At the r²SCAN level, Lu2GeO5 in P21/c shows an average QTAIM atomic volume of Lu of 11.8 Å³, an average QTAIM atomic volume of Ge of 8.1 Å³ and an average QTAIM atomic volume of O of 14.2 Å³.

According to r²SCAN, Ti2N2S in P63/mmc has an average QTAIM atomic volume of Ti of 7.9 Å³, an average QTAIM atomic volume of N of 11.8 Å³ and an average QTAIM atomic volume of S of 20.8 Å³.

According to r²SCAN+rVV10, C17H18O in P-1 has an average QTAIM atomic volume of C of 10.2 Å³, an average QTAIM atomic volume of H of 6.6 Å³ and an average QTAIM atomic volume of O of 17.3 Å³.

At the r²SCAN+rVV10 level, TlCeAuSe3 in Cmcm shows an average QTAIM atomic volume of Tl of 28.9 Å³, an average QTAIM atomic volume of Ce of 19.1 Å³, an average QTAIM atomic volume of Au of 22.9 Å³ and an average QTAIM atomic volume of Se of 29.4 Å³.

According to r²SCAN+rVV10, La4AsSe3 in Cmmm has an average QTAIM atomic volume of La of 23.4 Å³, an average QTAIM atomic volume of As of 34.4 Å³ and an average QTAIM atomic volume of Se of 33.2 Å³.

According to r²SCAN, Pt13Zn3 in Amm2 has an average QTAIM atomic volume of Pt of 16.1 Å³ and an average QTAIM atomic volume of Zn of 10.0 Å³.

According to r²SCAN, BaPt2Sb2 in P21/m has an average QTAIM atomic volume of Ba of 25.2 Å³, an average QTAIM atomic volume of Pt of 25.1 Å³ and an average QTAIM atomic volume of Sb of 23.2 Å³.

At the r²SCAN level, ScWB2 in P2/c shows an average QTAIM atomic volume of Sc of 9.1 Å³, an average QTAIM atomic volume of W of 15.8 Å³ and an average QTAIM atomic volume of B of 9.9 Å³.

According to r²SCAN, Ba6PdPtIn in P312 has an average QTAIM atomic volume of Ba of 42.6 Å³, an average QTAIM atomic volume of Pd of 48.8 Å³, an average QTAIM atomic volume of Pt of 49.6 Å³ and an average QTAIM atomic volume of In of 84.1 Å³.

According to r²SCAN, C15 MgZn2 in Fd-3m has an average QTAIM atomic volume of Mg of 6.6 Å³ and an average QTAIM atomic volume of Zn of 20.8 Å³.

According to r²SCAN+rVV10, BaNdAgTe2Se in Cmcm has an average QTAIM atomic volume of Ag of 22.0 Å³, an average QTAIM atomic volume of Ba of 27.9 Å³, an average QTAIM atomic volume of Nd of 20.5 Å³, an average QTAIM atomic volume of Te of 42.2 Å³ and an average QTAIM atomic volume of Se of 31.7 Å³.

At the r²SCAN+U level, Cs4NaPu3O12 in I4/m shows an average QTAIM atomic volume of Cs of 29.5 Å³, an average QTAIM atomic volume of Na of 9.7 Å³, an average QTAIM atomic volume of Pu of 13.8 Å³ and an average QTAIM atomic volume of O of 14.7 Å³.

At the r²SCAN+rVV10 level, Ba8As3PBr4 in R-3m shows an average QTAIM atomic volume of Ba of 30.2 Å³, an average QTAIM atomic volume of As of 46.9 Å³, an average QTAIM atomic volume of P of 44.5 Å³ and an average QTAIM atomic volume of Br of 44.3 Å³.

At the r²SCAN level, AgAuGa4 in P4/mmm shows an average QTAIM atomic volume of Ag of 20.9 Å³, an average QTAIM atomic volume of Au of 24.4 Å³ and an average QTAIM atomic volume of Ga of 17.3 Å³.

According to r²SCAN+rVV10, Si(NH3)2F4·2NH3 in Cmce has an average QTAIM atomic volume of Si of 2.5 Å³, an average QTAIM atomic volume of N of 17.3 Å³, an average QTAIM atomic volume of H of 3.3 Å³ and an average QTAIM atomic volume of F of 15.0 Å³.

According to r²SCAN, Ba3Hf2O7 in I4/mmm has an average QTAIM atomic volume of Ba of 23.4 Å³, an average QTAIM atomic volume of Hf of 9.8 Å³ and an average QTAIM atomic volume of O of 14.3 Å³.